Compound & Symmetry & System & Functional & Result \\
\hline
FeCo$_{4}$Ga & No. 12 & double counting: fixed, kelvin: 600 & r²SCAN+DMFT at 600 K with a fixed double counting, paramagnetic & band gap of the paramagnetic state from DMFT 0.0 eV; maximum persistent local moment μ$_{loc}$ (one Cartesian component, paramagnetic DMFT) 2.39 Bohr magnetons; largest DMFT instantaneous local moment m$_{inst}$ along the spin quantisation axis 2.66 Bohr magnetons \\
Mn6GeSi & P4/mmm & double counting: fixed, kelvin: 600 & r²SCAN+DMFT at 600 K with a fixed double counting, paramagnetic & band gap of the paramagnetic state from DMFT 0.0 eV; largest DMFT instantaneous local moment m$_{inst}$ along the spin quantisation axis 2.76 Bohr magnetons \\
Co$_{3}$Pt$_{5}$ & No. 65 & double counting: fixed, kelvin: 600 & r²SCAN+DMFT at 600 K with a fixed double counting, paramagnetic & band gap of the paramagnetic state from DMFT 0.0 eV \\
double perovskite LiLa$_{2}$MoO$_{6}$ & - & double counting: following, kelvin: 600 & PBEsol+DMFT at 600 K, paramagnetic & band gap of the paramagnetic state from DMFT 0.0 eV; maximum persistent local moment μ$_{loc}$ (one Cartesian component, paramagnetic DMFT) 0.84 Bohr magnetons; largest DMFT instantaneous local moment m$_{inst}$ along the spin quantisation axis 1.62 Bohr magnetons \\